| Formula | Symmetry | Case | Theory | Remark | Result |
|---|---|---|---|---|---|
| Ta₃B₂ | P4/mbm, no. 127 | Ta-site Ca (12-fold site), 1 of 18 replaced | r2SCAN | - | lattice constant a 6.210 Å; lattice constant c 3.302 Å; mean distance from the doped site to its 12 nearest neighbours 2.770 Å; change in volume per atom 1.376 % |
| Ba3Y2O6 | I4/mmm | (101) surface, 12.8 Å film | PBEsol | - | ionization energy 4.1 eV |
| WZn₂MgO₆ | R3, no. 146 | Zn-site In (3-fold site), 1 of 8 replaced | HSE06 | doubtful: the k-mesh, or the interpolation on it, may be too coarse | calculated gap between filled and empty levels 0.074 eV |
| RuMo₃ | Pm-3n, no. 223 | neutral vacant Ru site, Ru-rich limit, 32-atom supercell | HSE06 | doubtful: it includes the strain energy of another functional's geometry | formation energy 3.4 eV |